crystal, symmetry, system, functional, remark, result
Co1 Ge1 Ir1 Si1, P2₁, -, revPBE, doubtful, density of states within about 0.2 eV of the Fermi energy 0.258 states/eV per atom
Al1 B2 N3, I4̄m2, -, PBEsol, -, cell volume per atom 7 Å3/atom
Al4 Mo1 Ti1, Amm2, "neutral aluminum vacancy (V_Al) (site 2 of 4), biaxially strained by -1% in the (010) plane (ordered-cell indices), supercell of 36 atoms, chemical potentials of the pure elements", PBEsol, -, formation energy 1.5 eV
ordered NbAs₀.₅P₀.₅, Pmm2, "(100) surface plane, film thickness 5.1 Å", PBEsol, -, E_vac − EF 4.6 eV
Hf1 N3 Ti2, I4/mmm, "neutral titanium vacancy (V_Ti), 30-atom supercell, referenced to the pure elements", PBEsol, -, formation energy 2.9 eV
C1 Se1 Ta2, Imm2, "(010) surface plane, film thickness 4.8 Å", PBEsol, -, density of states within about 0.2 eV of the Fermi energy 0.735 states/eV per atom
Ni2 Se2 Tl1, I4/mmm, "(101) surface plane, film thickness 7.3 Å", PBEsol, -, density of states within about 0.2 eV of the Fermi energy 0.999 states/eV per atom
Pt3 Sc1, -, "(111)-oriented film, ~9 Å thick", PBE, -, E_vac − EF 4.9 eV